First-principles data

According to r²SCAN, the bismuth zinc tantalum oxide BiZn32Ta15O72 (space group P3) has a volume of 11.0 Å³ per atom.
At the r²SCAN level, Sr5Cu2N4 (space group P4/ncc) shows a volume of 21.1 Å³ per atom.